Simulation summary

monoclinic Ga2AlP2As(010) surface in Cm, 3.9 Å thin film
functional: PBE0@PBE
ionization energy: 6.42 eV

monoclinic In3PAsSb(010) surface in Cm, 6.5 Å thin film
functional: LDA
EA: 4.64 eV